At the RPBE level, diffusion of the interstitial Cu along the (11-22) twin boundary in WC-type TaN (remark: not checked against measurements) shows a migration barrier (along [1-100]) of 2.63 eV and a migration barrier (along [11-2-3]) of 0.45 eV.
At the RPBE on r2SCAN geometries level, Rh diffusion by exchange with a vacancy in hexagonal vanadium nitride in #187 (on V's site, paired with a vacancy of V) (remark: not checked against measurements; activation energies built on it missed their lab check) shows a migration barrier (within the (001) plane) of 2.81 eV, a upper bound on the migration barrier (in all three dimensions) of 2.81 eV and a top of the highest hop in which the guest moves (above the lowest guest-vacancy pair) of 2.74 eV.
At the PBEsol on r2SCAN geometries level, Si diffusion by exchange with a vacancy in hexagonal niobium diboride in #191 (on Nb's site, paired with a vacancy of Nb) (remark: not checked against measurements; a structure wasn't relaxed in its final electronic state; an upper bound; activation energies built on it missed their lab check) shows a migration barrier (within the (001) plane) of 4.28 eV, a upper bound on the migration barrier (in all three dimensions) of 7.02 eV and a top of the highest hop in which the guest moves (above the lowest guest-vacancy pair) of 0.37 eV.
At the RPBE on r2SCAN geometries level, Rh diffusion by exchange with a vacancy in tetragonal molybdenum disilicide in #139 (starting from Rh on Si's site and a vacancy of Si, whose lowest pair has Rh moved to Mo's site) (remark: not checked against measurements; an upper bound; activation energies built on it missed their lab check) shows a migration barrier (within the (001) plane) of 1.16 eV and a upper bound on the migration barrier (in all three dimensions) of 3.05 eV.
According to r2SCAN, migration of the Be_Y–V_Y pair in bixbyite yttrium oxide (path: the lowest for long-range travel, charge -4) (remark: the pair may not be bound; not checked against measurements) has a migration barrier of 2.40 eV.
According to r2SCAN, Ir diffusing interstitially in tetragonal TiAlN2 in #141 (an ordered alloy) (remark: not checked against measurements) has a migration barrier (along [100]) of 2.15 eV, a migration barrier (in all three dimensions) of 2.39 eV and a solution energy at the highest saddle (against bulk Ir) of 11.55 eV.
At the RPBE on r2SCAN geometries level, Zr vacancy (V_Zr) diffusion in orthorhombic zirconium disilicide in #63 (self-diffusion, axes c < a < b) (remark: not checked against measurements; a lower path may be missing; activation energies built on it missed their lab check) shows a migration barrier (within the (010) plane) of 5.03 eV and a upper bound on the migration barrier (in all three dimensions) of 5.05 eV.
At the RPBE on r2SCAN geometries level, Pd diffusion by exchange with a vacancy in cubic purple plague in #225 (on Al's site, paired with a vacancy of Al) (remark: not checked against measurements; activation energies built on it missed their lab check) shows a migration barrier (in all three dimensions) of 1.08 eV and a top of the highest hop in which the guest moves (above the lowest guest-vacancy pair) of 1.08 eV.
According to RPBE on r2SCAN geometries, La migration by the vacancy mechanism in RuTi in Pm-3m (starting from La on Ru's site and a vacancy of Ru, whose lowest pair has La moved to Ti's site) (remark: not checked against measurements; a structure wasn't relaxed in its final electronic state; an upper bound; activation energies built on it missed their lab check) has a migration barrier (in all three dimensions) of 4.25 eV and a top of the highest hop in which the guest moves (above the lowest guest-vacancy pair) of 2.52 eV.
According to PBEsol on r2SCAN geometries, Ga migration by the interstitial mechanism in MoN in Pnma (axes b < c < a) (remark: not checked against measurements; the perfect host can distort, which makes this less sure) has a migration barrier (along [010]) of 2.28 eV, a migration barrier (within the (100) plane) of 2.34 eV, a migration barrier (in all three dimensions) of 3.77 eV, a solution energy at the highest saddle (against bulk Ga) of 9.48 eV, an energy of the true interstitial above the lowest form, where it takes a host atom's site of 1.42 eV and a migration barrier as a true interstitial, never resting on a host atom's site of 2.35 eV.
At the PBEsol on r2SCAN geometries level, Pd diffusing interstitially in cubic niobium in #229 (remark: not checked against measurements; activation energies built on it missed their lab check) shows a migration barrier (in all three dimensions) of 0.22 eV.
At the r2SCAN level, Bi diffusion by exchange with a vacancy in hexagonal molybdenum monocarbide in #187 (on C's site, paired with a vacancy of C) (remark: not checked against measurements; activation energies built on it missed their lab check) shows a migration barrier (within the (001) plane) of 3.77 eV, a upper bound on the migration barrier (in all three dimensions) of 4.75 eV and a top of the highest hop in which the guest moves (above the lowest guest-vacancy pair) of 3.77 eV.
At the RPBE level, diffusion of the pair of substitutional Cl and a vacancy on Si sites along the (211) twin boundary in C11b WSi2 (remark: not checked against measurements) shows a migration barrier (along [1-20]) of 2.09 eV, a migration barrier (along [21-5]) of 2.09 eV and a migration barrier in the easiest direction minus the bulk's of 0.73 eV.
At the PBEsol on r2SCAN geometries level, Pt migration by the vacancy mechanism in Mo3Si in Pm-3n (on Mo's site, paired with a vacancy of Mo) (remark: not checked against measurements; an upper bound; activation energies built on it missed their lab check) shows a migration barrier (along [010]) of 3.05 eV, a upper bound on the migration barrier (in all three dimensions) of 3.25 eV and a top of the highest hop in which the guest moves (above the lowest guest-vacancy pair) of 1.85 eV.